At the GFN1-xTB (tight binding) level, wurtzite gallium monoarsenide ((11-20) plane strained biaxially by +1.5%) shows an energy relative to the unstrained cell of 3.786 meV/atom and a mean in-plane stress, positive in tension of 1.659 GPa.
According to MACE-MPA-0 (machine-learned potential), trigonal Ni-Cu-In compound NiCu<sub>3</sub>In<sub>2</sub> (space group P-3m1, No. 164) ((10-10) plane strained biaxially by +2.4%) has an energy relative to the unstrained cell of 5.134 meV/atom and a mean in-plane stress, positive in tension of 2.408 GPa.
According to SG4, tetragonal Al<sub>3</sub>PAs<sub>2</sub> (space group I-4m2, No. 119) ((001) plane strained biaxially by +2%) has an energy relative to the unstrained cell of 5.728 meV/atom and a mean in-plane stress, positive in tension of 2.081 GPa.
According to mBEEF, orthorhombic CuSi<sub>2</sub>P<sub>3</sub> (space group Imm2, No. 44) ((100) plane strained biaxially by -1%) has an energy relative to the unstrained cell of 2.409 meV/atom and a mean in-plane stress, positive in tension of -2.164 GPa.
According to PBEsol, triclinic ordered Zn<sub>0.75</sub>Cd<sub>0.25</sub>S<sub>0.25</sub>Se<sub>0.5</sub>Te<sub>0.25</sub> (space group P1, No. 1) (uniaxially strained by -0.8% along [001]) has an energy relative to the unstrained cell of 0.320 meV/atom and a uniaxial stress, positive in tension of -0.529 GPa.
According to MACE-MPA-0 (machine-learned potential), TiAgF6 (space group P-1) (+1.5% biaxial strain in the (001) plane) has an energy relative to the unstrained cell of 0.395 meV/atom and a mean in-plane stress, positive in tension of 0.241 GPa.
According to TM, triclinic LaYO<sub>4</sub> (lanthanum yttrium oxide) (space group P1, No. 1) ((010) plane strained biaxially by +4.5%) has an energy relative to the unstrained cell of 29.15 meV/atom and a mean in-plane stress, positive in tension of 7.169 GPa.
According to HSE06, tetragonal FeCo<sub>2</sub>AlC (iron cobalt aluminum carbide) (space group P4/mmm, No. 123) ((100) plane strained biaxially by +2%) (remark: doubtful: the reference from which the result counts may be unsound) has an energy relative to the unstrained cell of -24.31 meV/atom and a mean in-plane stress, positive in tension of 5.047 GPa.
At the PBEsol level, rhombohedral ordered In<sub>0.4</sub>Ga<sub>0.6</sub>As<sub>0.8</sub>Sb<sub>0.2</sub> (space group R3m, No. 160) ((0001) plane strained biaxially by +2%) shows an energy relative to the unstrained cell of 7.381 meV/atom and a mean in-plane stress, positive in tension of 2.200 GPa.
According to r2SCAN, Cd3SnSe4 (space group I-42m) (+2% uniaxial strain along [100], other dimensions held) has an energy relative to the unstrained cell of 2.091 meV/atom and a uniaxial stress, positive in tension of 1.069 GPa.
At the optB88-vdW level, monoclinic CaTl<sub>2</sub>I<sub>4</sub> (calcium thallium iodide) (space group C2/m, No. 12) (uniaxially strained by -3.6% along [010], zero transverse strain) (remark: doubtful: it relaxed to a cell whose proportions differ from the given one's by over 8%) shows an energy relative to the unstrained cell of 5.902 meV/atom and a uniaxial stress, positive in tension of -1.371 GPa.
According to GFN1-xTB (tight binding), trigonal In<sub>2</sub>GaN<sub>3</sub> (indium gallium nitride) (space group P-3m1, No. 164) (+2% (0001) biaxial strain, out-of-plane dimension fixed) has an energy relative to the unstrained cell of 8.503 meV/atom and a mean in-plane stress, positive in tension of 4.979 GPa.